gas-phase reaction SbH2(OEt) → SbH3 + MeCHO by CCSD(T)//PBE0-D3(BJ) (remark: not checked against measurements) => ΔH‡ (298 K), one step 229.4 kJ/mol